| Crystal | Symmetry | System | Method | Remark | Result |
|---|---|---|---|---|---|
| Ti4WRu3 | P4/mmm | - | r2SCAN+rVV10 | - | DOS near EF (about ±0.4 eV) 0.511 states/eV per atom |
| monoclinic ScBiSb2S3Te3 | Pm, #6 | - | HSE06+D3 | - | computed Eg 0.8 eV |
| D022 TaAl3 | - | Ta-site Sb (Sb_Ta), 1 out of 9 | r2SCAN | - | cell parameter a 3.880 Å; unit-cell edge length c 8.517 Å; average distance from the impurity site to the 12 nearest atoms 2.904 Å; relative variation of the volume per atom 2.468 % |
| monoclinic Sr2ScGaO5 | Cm, #8 | - | GW (G₀W₀@r2SCAN) | - | computed largest eigenvalue gap in the neighborhood of the Fermi level 4.560 eV; computed occupied-unoccupied gap 4.560 eV |
| tetragonal La2Pd3AlSi4 | P-4m2, #115 | - | r2SCAN | - | cell parameter a 4.228 Å; unit-cell edge length c 10.34 Å |
| In2Te5(II) | C2/c | - | r2SCAN+D3(BJ) | doubtful: the cells may differ in a second way, such as a distortion that only some of them made, so their differences needn't come from the stated change | electron effective mass 0.42 mₑ |
| tetragonal Au8Sn | I4/mmm, #139 | - | MS-B86bl | doubtful: it includes the strain energy of another functional's geometry | formation enthalpy 0.0 eV/atom |
| cubic Cu7Ge | Fm-3m, #225 | Ge-site Bi (Bi_Ge), 1 out of 4 | r2SCAN+SOC | doubtful | substitutional energy 1.8 eV |
| tetragonal MgLa2Y | P4mm, #99 | (110) surface, 7.8-Å-thick slab | r2SCAN | - | computed Eg 0.0 eV |
| tetragonal Pt2AuGa2 | P4/mbm, #127 | - | PBEsol | - | formation enthalpy -0.5 eV/atom |
| HfTiS4 | C2/m | sheet, 4 layers | HISS | - | computed Eg 1.6 eV |
| orthorhombic MnPt3Cu | Cmcm, #63 | - | PBEsol | not the ground state | mean atomic volume 14 Å³/atom |
| orthorhombic Sr2CuO3 | Immm, #71 | Cu-site Ta (Ta_Cu), 1 out of 5 | AM05 | - | DOS near EF (about ±0.4 eV) 0.183 states/eV per atom |
| tetragonal YRe4Si2 | P42/mnm, #136 | Si-site Pb (Pb_Si), 1 out of 8 | HSE06 | - | DOS near EF (about ±0.4 eV) 0.326 states/eV per atom |
| rhombohedral MnGa4 | R-3m, #166 | - | PBEsol | - | cell parameter a 7.803 Å; unit-cell edge length c 4.776 Å |
| rhombohedral Sc2GeSe4 | R3m, #160 | Se-site S (S_Se) (site 1 of 4), 1 out of 16 | rVV10 | - | DOS near EF (about ±0.4 eV) 0.181 states/eV per atom |
| K2PdF3Cl | Amm2 | neutral Cl-on-Pd antisite, 28-atom cell, from the pure elements | r2SCAN+rVV10 | doubtful: it includes the strain energy of another functional's geometry | formation enthalpy 3.0 eV |
| tetragonal HfTi4N5 | I4/mmm, #139 | Hf-site Ta (Ta_Hf), 1 out of 5 | PBEsol | - | DOS near EF (about ±0.4 eV) 0.408 states/eV per atom |
| monoclinic Mn2Hf2ZrS8 | C2, #5 | - | GAM | - | formation enthalpy -1.0 eV/atom |
| CuNiAl3 | Cmcm | - | HSE06 | - | DOS near EF (about ±0.4 eV) 0.324 states/eV per atom |
| tetragonal In5PAs2Sb2 | I-4m2, #119 | (100) surface, 6.6-Å-thick slab | r2SCAN | - | ⟨dNN⟩ 2.676 Å; film thickness (nucleus to nucleus) 5.205 Å; shortest interatomic contact 2.562 Å |
| monoclinic TaMo5 | C2/m, #12 | - | PBEsol | - | mean atomic volume 16 Å³/atom |
| triclinic CuPtF6 | P-1, #2 | Cu-site Cr (Cr_Cu) (site 1 of 2), 1 out of 6 | r2SCAN | - | computed largest eigenvalue gap in the neighborhood of the Fermi level 0.550 eV; computed occupied-unoccupied gap 0.000 eV |
| tetragonal CuCd2InS4 | I-42m, #121 | (100) surface, 14.1-Å-thick slab | PBEsol | - | ionization potential 4.9 eV |
| orthorhombic Sc3Se | Cmcm, #63 | (001) surface, 8.5-Å-thick slab | vdW-DF3-opt2 | - | work function φ 3.4 eV |
| orthorhombic Hg3S2Se | Cmc21, #36 | - | Stillinger-Weber (force field) | - | G_Hill 22.27 GPa; E_Hill 59.71 GPa; Poisson's ratio from the Hill-averaged bulk and shear moduli 0.340; polycrystalline longitudinal elastic wave velocity vl 3.412 km s⁻¹; speed of sound (shear waves, polycrystal) 1.679 km s⁻¹; Debye temperature ΘD from the average sound velocity 189.2 K |
| rhombohedral FePt2Au | R-3m, #166 | (11-20) surface, 5.5-Å-thick slab | r2SCAN | - | magnetic moment 1.0 μB per atom |
| tetragonal TaMoO4 | I41md, #109 | (110) surface, 7.3-Å-thick slab | MS0 | doubtful: it includes the strain energy of another functional's geometry | surface energy 1.2 J/m2 |
| tetragonal Cu8Ni4InSn3 | I4mm, #107 | - | HSE06 | doubtful: it relaxed to a cell whose proportions differ from the given one's by over 8% | computed Eg 0.0 eV |
| W2V2S7Se | Cm | neutral W vacancy (next to 5 S and 1 Se), 24-atom cell | HSE12s | - | total spin magnetic moment of the cell 4.426 Bohr magnetons; largest single-site spin moment (m_max) 1.203 Bohr magnetons |
| Ba3Mn2CoO9 | R3m | neutral Ba vacancy (site 2 of 3), 30-atom cell | HSE06 | - | DOS near EF (about ±0.4 eV) 0.045 states/eV per atom; DOS spin polarization near EF -99.88 %; total spin magnetic moment of the cell 4 Bohr magnetons; largest single-site spin moment (m_max) 2.700 Bohr magnetons |
| tetragonal In2Au4SbBi | I4/mmm, #139 | neutral In vacancy (V_In), 32-atom simulation cell, with respect to the elemental phases | PET-MAD-S 1.6 (machine-learned potential) | - | formation enthalpy 1.0 eV |